DFT results

Pd$_6$SiAs$_2$ (space group No. 189) | PBEsol with the coupling to phonons | electronic heat capacity coefficient γ$_{el}$: 14.73 mJ/(mol K²)
LaTh$_2$BiSb$_2$ (space group No. 164) | PBEsol with the coupling to phonons | electronic heat capacity coefficient γ$_{el}$: 10.98 mJ/(mol K²)